First-principles data

With r2SCAN with HSE06's shift, we obtain for a-Ti$_{12.1}$Zr$_{10.8}$Ta$_{8.9}$O$_{68.2}$ (remark: a learned potential made the glass) a calculated E$_{g}$ (Tauc) of 4.27 eV and an index of refraction (n) for 633 nm light of 2.248.
With r2SCAN with HSE06's shift, we obtain for a-In$_{29.4}$Si$_{6.5}$Ge$_{2.3}$O$_{61.8}$ (remark: a learned potential made the glass) a calculated E$_{g}$ (Tauc) of 2.52 eV and an index of refraction (n) for 633 nm light of 1.988.
With r2SCAN with HSE06's shift, we obtain for a-Hf$_{20.2}$Lu$_{13.1}$Si$_{2.1}$O$_{64.5}$ (remark: a learned potential made the glass) a calculated E$_{g}$ (Tauc) of 5.56 eV and an index of refraction (n) for 633 nm light of 2.004.
Calculations on a-Al$_{32.5}$La$_{5.1}$Hf$_{2}$O$_{60.4}$ with DFT-r2SCAN (remark: a learned potential made the glass) yield a static dielectric constant ε$_{0}$ of 10.6.
With r2SCAN+rVV10, we obtain for amorphous Si41Te59 (remark: a learned potential made the glass) a gravimetric density of 4.253 g/cm3, an E-modulus of 21.9 GPa, a ⟨CN⟩ of 2.83, a mean bond length of 2.514 angstrom and a formation energy E$_{f}$ of 0.0338 eV/atom.
Calculations on amorphous Si68Y32 oxide with r2SCAN+rVV10 (remark: a learned potential made the glass) yield a gravimetric density of 3.313 g/cm3, an E-modulus of 79.9 GPa, an average number of nearest neighbors per cation of 4.76, a mean bond length of 1.919 angstrom and a formation energy E$_{f}$ of -3.24 eV/atom.
Calculations on amorphous germanium-arsenic-tellurium (38 at.% Ge, 31 at.% As and 31 at.% Te) with r2SCAN+rVV10 (remark: a learned potential made the glass) yield a gravimetric density of 5.263 g/cm3, an E-modulus of 32.1 GPa, a ⟨CN⟩ of 3.10, a mean bond length of 2.574 angstrom and a formation energy E$_{f}$ of 0.0873 eV/atom.
Calculations on amorphous Zr54Hf46 oxide with DFT-r2SCAN (remark: a learned potential made the glass) yield a static dielectric constant ε$_{0}$ of 19.6.
Calculations on amorphous Zr59Ta41 oxide with r2SCAN+rVV10 (remark: a learned potential made the glass) yield a gravimetric density of 6.640 g/cm3, an E-modulus of 124 GPa, an average number of nearest neighbors per cation of 6.31, a mean bond length of 2.080 angstrom and a formation energy E$_{f}$ of -3.39 eV/atom.
With r2SCAN+rVV10, we obtain for amorphous Bi67Si33 oxide (remark: a learned potential made the glass) a gravimetric density of 6.818 g/cm3, an E-modulus of 53.8 GPa, an average number of nearest neighbors per cation of 4.86, a mean bond length of 2.118 angstrom and a formation energy E$_{f}$ of -1.95 eV/atom.
With DFT-r2SCAN, we obtain for a-Al$_{25.9}$Zr$_{11.7}$Si$_{2.8}$O$_{42.9}$N$_{16.7}$ (remark: a learned potential made the glass) a static dielectric constant ε$_{0}$ of 13.4.
Calculations on iron-niobium-silicon-phosphorus amorphous alloy (60 at.% Fe, 10 at.% Nb, 6 at.% Si and 24 at.% P) with DFT-r2SCAN (remark: a learned potential made the glass) yield a gravimetric density of 6.934 g/cm3, a ⟨CN⟩ of 11.7, a mean bond length of 2.591 angstrom and a formation energy E$_{f}$ of -0.228 eV/atom.
With DFT-r2SCAN, we obtain for amorphous Si66Zr19La15 oxynitride with 16% N (remark: a learned potential made the glass) a static dielectric constant ε$_{0}$ of 10.6.
With a learned potential, we obtain for amorphous gallium-germanium-selenium (15 at.% Ga, 11 at.% Ge and 74 at.% Se) a specific mass of 4.251 g/cm3, a number of atoms per unit volume of 33.29 atoms/nm³ and a ⟨r⟩ of 2.599.
With r2SCAN with HSE06's shift, we obtain for amorphous antimony-tellurium-sulfur (56 at.% Sb, 19 at.% Te and 25 at.% S) (remark: a learned potential made the glass) an index of refraction (n) for 1550 nm light of 4.840.
Calculations on amorphous indium-germanium-selenium (12 at.% In, 40 at.% Ge and 48 at.% Se) with r2SCAN with HSE06's shift (remark: a learned potential made the glass) yield an index of refraction (n) for 1550 nm light of 3.949.
Calculations on a-Hf$_{18.6}$Ti$_{9.7}$Sr$_{7.5}$O$_{64.2}$ with r2SCAN with HSE06's shift (remark: a learned potential made the glass) yield a calculated E$_{g}$ (Tauc) of 4.43 eV and an index of refraction (n) for 633 nm light of 2.073.
Calculations on a-Si$_{20.2}$B$_{10.1}$Mg$_{7.1}$O$_{62.6}$ with r2SCAN with HSE06's shift (remark: a learned potential made the glass) yield a calculated E$_{g}$ (Tauc) of 7.00 eV and an index of refraction (n) for 633 nm light of 1.504.
With r2SCAN with HSE06's shift, we obtain for a-Si$_{18.2}$Ca$_{9.1}$Ge$_{9.1}$O$_{63.6}$ (remark: a learned potential made the glass) a calculated E$_{g}$ (Tauc) of 5.55 eV and an index of refraction (n) for 633 nm light of 1.613.
With r2SCAN with HSE06's shift, we obtain for a-Si$_{16.9}$Hf$_{13.6}$Al$_{3.4}$O$_{66.1}$ (remark: a learned potential made the glass) a calculated E$_{g}$ (Tauc) of 6.07 eV and an index of refraction (n) for 633 nm light of 1.714.
With DFT-r2SCAN, we obtain for iron-yttrium-zirconium-silicon amorphous alloy (71 at.% Fe, 8 at.% Y, 7 at.% Zr and 14 at.% Si) (remark: a learned potential made the glass) a gravimetric density of 6.700 g/cm3, a ⟨CN⟩ of 12.2, a mean bond length of 2.703 angstrom and a formation energy E$_{f}$ of -0.0608 eV/atom.
Calculations on a-Hf$_{17.5}$Sc$_{8.4}$Al$_{6.9}$La$_{3.6}$O$_{63.5}$ with r2SCAN+rVV10 (remark: a learned potential made the glass) yield a gravimetric density of 6.888 g/cm3, an E-modulus of 126 GPa, an average number of nearest neighbors per cation of 6.00, a mean bond length of 2.109 angstrom and a formation energy E$_{f}$ of -3.66 eV/atom.
With r2SCAN with HSE06's shift, we obtain for a-La$_{32.7}$Mg$_{10.9}$O$_{49}$N$_{7.3}$ (remark: a learned potential made the glass) a calculated E$_{g}$ (Tauc) of 3.19 eV and an index of refraction (n) for 633 nm light of 2.146.
With r2SCAN+rVV10, we obtain for a-GeTe$_{9}$ (remark: a learned potential made the glass) a gravimetric density of 5.575 g/cm3, an E-modulus of 18.3 GPa, a ⟨CN⟩ of 2.43, a mean bond length of 2.786 angstrom and a formation energy E$_{f}$ of 0.107 eV/atom.